{"compound": "ordered InTe0.6S0.4", "space_group": "I4/mmm, #139", "method": "PBE+D4", "remark": "doubtful: it includes the strain energy of another functional's geometry", "formation energy [eV/atom]": -0.44}
{"compound": "LaPTe3", "space_group": "P21/m", "method": "DFT (LDA)", "formation energy [eV/atom]": -0.71}
{"compound": "Zn2PH", "space_group": "P-6m2", "method": "SevenNet-l3i5 (machine-learned potential)", "formation energy [eV/atom]": 0.25}
{"compound": "ErCoGa5", "space_group": "P4/mmm", "method": "MACE-MPA-0 (machine-learned potential)", "formation energy [eV/atom]": -0.47}
{"compound": "Ga2AlAs3", "space_group": "Cm, #8", "system": "Cm ordering, 50% unlike pairs", "method": "PW91", "remark": "doubtful: it includes the strain energy of another functional's geometry", "formation energy [eV/atom]": -0.41}
{"compound": "cubic NdAlO3", "method": "MACE-MPA-0 (machine-learned potential)", "formation energy [eV/atom]": -3.39, "lab value": "NdAlO3 (perovskite, R-3c): formation enthalpy -1794.1 kJ/mol (298 K)"}
{"compound": "Ba2TiSnO6", "space_group": "P4/mmm, #123", "method": "rVV10", "formation energy [eV/atom]": -2.86}
{"compound": "TiVO4", "space_group": "I-4m2, #119", "system": "initial space group Imm2", "method": "DFT-PBEsol", "formation energy [eV/atom]": -2.74}
{"compound": "Gd2Ni12As7", "space_group": "P-6", "method": "PBE+U", "formation energy [eV/atom]": -0.52}
{"compound": "PbGe3", "space_group": "Cmcm, #63", "method": "PET-OMat-S (machine-learned potential)", "formation energy [eV/atom]": 0.15}
{"compound": "SnPtS4", "space_group": "C2/m, #12", "method": "optB88-vdW", "formation energy [eV/atom]": -0.56}
{"compound": "GeSb2Te4", "space_group": "I-4m2, #119", "method": "rev-vdW-DF2", "remark": "doubtful: it includes the strain energy of another functional's geometry", "formation energy [eV/atom]": -0.01, "lab value": "GeSb2Te4 (phase not stated): formation enthalpy -92 kJ/mol"}
{"compound": "As2GaN3", "space_group": "P3m1, #156", "method": "BLYP", "remark": "doubtful: it includes the strain energy of another functional's geometry", "formation energy [eV/atom]": 0.42}
{"compound": "KNaPdF4", "space_group": "Fmm2, #42", "method": "DFT-PBE", "formation energy [eV/atom]": -2.02}
{"compound": "Ti3Nb3Al2C4", "space_group": "P3m1", "method": "DFT-PBEsol", "formation energy [eV/atom]": -0.75}
{"compound": "SrHg2", "space_group": "P6/mmm, #191", "method": "PET-MAD-S 1.6 (machine-learned potential)", "formation energy [eV/atom]": -0.54}